Calculated properties

NaAc3Se4 (space group Cmmm) / r²SCAN+rVV10 / mass per unit volume: 6.95 g/cm³ / energy relative to competing phases: 18 meV/atom / energy of cohesion: 5.01 eV per atom / total DOS at the Fermi energy: 0.36 per eV per atom